cubic BN, Be_B-C_N, charge -1, spin 1/2, about C3v symmetry, nucleus: B with 4 N at 1.53 to 1.58 Å, 4.08 Å from the atom with the most spin, mean of 3 alike by DD-PBE0 on HSE06 geometries → isotropic ¹¹B hyperfine coupling a 3.70 MHz, axial ¹¹B hyperfine coupling b (A∥ = a + 2b) 0.96 MHz, quadrupole coupling eQVzz/h of ¹¹B -0.42 MHz, net spin on the atom (in its Voronoi cell) 0.005 electrons